DFT results

1. KNbCl$_{6}$ [F$\bar{4}$3m]: r2SCAN ε$_{elec}$ from r2SCAN 3.23
2. RbClO$_{3}$ [R3m]: r2SCAN formation energy from the elements -0.81 eV atom⁻¹ [experimental value: formation enthalpy = -96.3 kcal/mol (298 K)]
3. RbBrF$_{2}$ [C2/m]: r2SCAN+rVV10 magnetic moment per atom 0.00 μB/atom
4. Ni$_{2}$SbTe [P$\bar{6}$m2]: r2SCAN+rVV10 crystal density 8.71 g/cc, energy above the convex hull of competing phases 33 meV per atom, E$_{coh}$ per atom 4.00 eV atom⁻¹, total DOS at the Fermi energy 0.58 per eV per atom